Simulation summary

With HSE06, we obtain for WMo5 [Cmmm, no. 65] a formation energy per atom of 0.0 eV atom⁻¹.